La4PdAg3 intermetallic [P4/mmm, no. 123], (110) surface plane, thickness t = 7.9 Å by r2SCAN+rVV10 => computed band gap 0.00 eV